First-principles data

According to HISS, an interstitial O atom close to the interface of a-Al₂O₃ with bixbyite-type In₂O₃(001) (2.7 Å into the amorphous Al2O3 from interface 2, bonded to 1 Al + 1 In + 1 O at charge +2, bonded to 3 Al at charge -2) (remark: one site in one model; a metastable level in HSE06; the defect moves or rebonds away from this site; its depth differs with its charge; the same calculation in HSE06 missed its lab check) has a transition level above valence band of bixbyite In2O3 (0/-1) of 3.50 eV.

According to TASK, near-interfacial Na_i defect in a SiO₂/Si₃N₄ stack (depth of 4.4 Å in amorphous Si₃N₄ from interface 2, 4 N neighbor(s) in charge state +1, 4 N neighbor(s) in charge state -1) (remark: one site in one model; the same calculation in HSE06 missed its lab check) has a transition level above valence band of amorphous Si3N4 (+1/-1) of 1.78 eV.

According to r²SCAN+rVV10, S replacing O near the interface of amorphous HfO₂ on a single MoS₂ layer (0.9 Å from interface 2 in a-HfO₂, coordinated by 3 Hf) (remark: one site in one model; a metastable level in HSE06; includes a wider rearrangement of the stack; the same calculation in HSE06 missed its lab check) has a transition level above valence band of monolayer MoS2 (+1/0) of 0.74 eV.

At the PBEsol on HSE06 geometries level, an O vacancy with added N (charge -1; 5.4 Å into the amorphous Al2O3 from the interface; nearest its centre are N at 0.0 Å, Al at 1.8 Å and Al at 2.0 Å) in a stack of amorphous Al2O3 on amorphous InGa3Zn2O8 (remark: atoms' shifts narrowly missed their lab check; one small model of the interface; includes a wider rearrangement of the stack) shows an initial-state O 1s binding-energy shift caused by the defect (one atom 2.7 Å from the defect's centre, the 3rd highest in value of 3 sorts there) of -0.48 eV, an initial-state O 1s binding-energy shift caused by the defect (one atom 2.7 Å from the defect's centre, the 2nd highest in value of 3 sorts there) of -0.42 eV, an initial-state O 1s binding-energy shift caused by the defect (one atom 2.7 Å from the defect's centre, the highest in value of 3 sorts there) of -0.18 eV, an initial-state O 1s binding-energy shift caused by the defect (one atom 2.8 Å from the defect's centre) of -0.19 eV, an initial-state O 1s binding-energy shift caused by the defect (one atom 2.9 Å from the defect's centre) of -0.24 eV and an initial-state O 1s binding-energy shift caused by the defect (one atom 3.0 Å from the defect's centre) of -0.25 eV.

According to HSE06 + one-dimensional multiphonon theory, In_P in InP (net magnetization 3 μB (q = +1), 2 μB (q = 0)) (remark: such values missed their lab check badly, and real capture can be far faster) has a direct multiphonon capture cross-section at 300 K (hole capture at charge 0) of 2.4e-17 cm², a direct multiphonon capture cross-section at 150 K (hole capture at charge 0) of 1.2e-18 cm², a direct multiphonon capture cross-section at 450 K (hole capture at charge 0) of 1.3e-16 cm², a direct multiphonon capture coefficient at 300 K (hole capture at charge 0) of 3.3e-10 cm³/s and an activation energy of the capture cross-section near 300 K (hole capture at charge 0) of 0.11 eV.

At the harmonic transition-state theory on RPBE//rev-vdW-DF2 level, Ti(CH₃)Cl₃* + H* → TiCl₃* + CH₄* on Al-terminated Al₃Ti(110) with a H precoverage of 17.1 per nm² (cell cross-section 1.4 nm^2) (remark: the layer rearranges into a higher form than its reference, and a lower one may exist; the search may have missed a lower arrangement of the layer; may be too fast, as any rise to the separated fragments isn't counted) shows a log10 of the forward rate constant in s⁻¹ (200 °C, per site at unit coverages) of -0.6, a log10 of the forward rate constant in s⁻¹ (300 °C, per site at unit coverages) of 1.5 and a log10 of the forward rate constant in s⁻¹ (400 °C, per site at unit coverages) of 2.9.

At the rev-vdW-DF2 level, Al(CH3NC(CH3)NCH3)* → Al* + CH3NC(CH3)NCH3* on RuAl(110) (mixed Al/Ru termination) (Me-amd: N,N'-dimethylacetamidinate) (remark: this method puts whole depositions too far uphill) shows a reaction energy (each species adsorbed separately) of 0.23 eV.

At the HSE06 level, Sn_La in A-La₂O₃ (net magnetization 1 μB (q = -2), 0 μB (q = -3)) (remark: one charge is never the lowest (negative U); the same atoms are lower as another defect) shows a mass-weighted displacement ΔQ between the charge states (-2/-3) of 4.12 amu^½ Å and a largest displacement of an atom between the charge states (-2/-3) of 0.24 Å.

According to DD-PBE0 on HSE06 geometries, V_N–C_B in hexagonal BN (at the measured lattice, charge +1, spin 1/2, about C2v symmetry, nucleus: B with 3 N at 1.44 to 1.50 Å, 2.45 Å from the atom with the most spin, mean of 2 alike) has an isotropic ¹¹B hyperfine coupling a of 6.74 MHz, an axial ¹¹B hyperfine coupling b (A∥ = a + 2b) of 1.75 MHz, a quadrupole coupling eQVzz/h of ¹¹B of 3.64 MHz and a net spin on the atom (in its Voronoi cell) of 0.008 electrons.

At the r²SCAN + Kubo-Greenwood on PBEsol geometries level, F atoms randomly occupying interstitial sites in CuAl₂ (I4/mcm) (2.9 defects per 100 lattice sites, static lattice, directionally averaged) (remark: not checked against measurements; over 15% unsure, as the sampled cells differ) shows a residual resistivity of 12.5 μΩ cm and a residual resistivity per defect concentration of 4.4 μΩ cm per % of sites.

At the PBEsol + Kubo-Greenwood level, randomly distributed substitutional Br on Ru sites in Ru (P6₃/mmc) (3.1 defects per 100 lattice sites, static lattice, directionally averaged) shows a residual resistivity of 30.7 μΩ cm and a residual resistivity per defect concentration of 9.8 μΩ cm per % of sites.

According to r²SCAN on HSE06 geometries, Naᵢ–Zr_Si in α-quartz SiO₂ (charge 0, spin 1/2, about C1 symmetry, nucleus: O with 2 Si at 1.62 Å, 3.03 Å from the atom with the most spin) (remark: this charge is never the stable one; in a test radical the isotropic part was over 25% off the all-electron value) has an isotropic ¹⁷O hyperfine coupling a of -25.9 MHz and an axial ¹⁷O hyperfine coupling b (A∥ = a + 2b) of -0.93 MHz.